the gas-phase dissociation VCl3(SH)⁻ → VCl2(SH)⁻ + Cl
functional: ωB97M-V//ωB97X-D3(BJ)
remark: not checked against measurements; unsure, as CCSD(T) disagrees
ΔE of dissociation at 0 K: 4.11 eV